Simulation summary

MACE-MPA-0+D3(BJ) (machine-learned potential) run on RbBe4As3 (rubidium beryllium arsenide) (space group No. 123) (remark: without LO-TO splitting) finished: highest zone-center phonon = 549 cm-1
DFT-PBEsol run on B2NP (space group No. 115), +1.2% biaxial strain in the (110) plane (remark: without LO-TO splitting) finished: highest zone-center phonon = 957 cm-1
PET-OMat-S+D3(BJ) (machine-learned potential) run on CuIn3P2Te2 (space group P-4m2) (remark: without LO-TO splitting) finished: highest zone-center phonon = 306 cm-1
DFT-r2SCAN run on PbSe (lead selenide) (space group No. 194) (remark: without LO-TO splitting) finished: highest zone-center phonon = 147 cm-1